With HSE06@PBE, we obtain for Cs2Sn2Cl3I3 (P-4m2) a calculated minimum direct band gap of 0.610 eV.
With r²SCAN+SOC, we obtain for Na3VO4 (I-42m) (remark: doubtful) a directional harmonic mean hole mass ⟨1/m_h*⟩⁻¹ of 6.660 m₀.
Calculations on Ba4HfSnNb2O12 (P4/mmm) with DFT (PBEsol) (remark: doubtful) yield a density of states within about 0.4 eV of the Fermi energy of 0.234 states/eV per atom.
With DFT (PBEsol), we obtain for InScAl4N6 (#156) a directional harmonic mean hole mass ⟨1/m_h*⟩⁻¹ of 0.800 m₀.